We ran DFT-HSE06 on Ca3Cd2As2S2 (space group R-3m) and found that its calculated band gap is 1.79 eV.
When a missing O atom in Ba<sub>4</sub>V<sub>2</sub>O<sub>8</sub>Te (space group C2/m) is calculated with r2SCAN, against HSE06's band edges, the defect's donor level, below the conduction-band bottom is 1.71 eV and the defect's deepest level, from the nearer band edge is 0.89 eV.
Experiment gives Si3N4 (P63/m) a density of 3.2 g/cm³ (ceramic, hot-pressed, >95% Si3N4). Experiment gives Si3N4 (α, P31c) a cohesive energy of 3993.2 kJ/mol. We ran DFT-r2SCAN on β-Si3N4 (space group P63/m) and found that its density is 3.20 g/cm³, its energy above competing phases is -498 meV/atom and its cohesive energy is 6.01 eV/atom.
When ilmenite-type lithium metaarsenate is calculated with r2SCAN+rVV10, the shear modulus is 58 GPa and the Young's modulus is 148 GPa.
When Ca<sub>2</sub>TiSiO<sub>6</sub> (space group P2<sub>1</sub>/c) is calculated with DFT-r2SCAN, the density is 4.13 g/cm³, the energy above competing phases is 69 meV/atom and the cohesive energy is 6.35 eV/atom.
When Sc<sub>2</sub>Ni<sub>2</sub>In (space group Cmmm) is calculated with DFT-PBEsol, the bulk modulus is 100 GPa.
When CoSi<sub>4</sub> (space group I4<sub>1</sub>/amd) (elements: metals) is calculated with DFT-r2SCAN, the energy of the cheapest swap of two unlike atoms is 2.45 eV.
When Pb2Mn3O8 (space group C2/m) is calculated with r2SCAN+U+rVV10, the formation energy is -1.72 eV/atom.
When a (112)-oriented surface of AcAl<sub>2</sub> (space group Imma) is calculated with DFT-r2SCAN (remark: perhaps lowered by a distortion), the surface energy is 0.87 J/m2.
We ran G0W0 from r2SCAN (with r2SCAN's spin-orbit coupling added) on Be<sub>2</sub>AlSbTe<sub>2</sub> (space group Cc) and found that its calculated least direct gap by G0W0 with spin-orbit coupling is 2.69 eV and its calculated excess of the least direct gap over the band gap by G0W0 with spin-orbit coupling is 0.36 eV.
When a (001)-oriented surface of CrTi<sub>23</sub>O<sub>48</sub> (space group Cm) (on: anion) is calculated with DFT-r2SCAN, the adsorption energy of H on an anion is -1.54 eV.
When ordered Cs<sub>0.5</sub>K<sub>1.5</sub>SiAs<sub>2</sub> (space group Cm) is calculated with r2SCAN+rVV10, the shear modulus is 9 GPa and the Young's modulus is 24 GPa.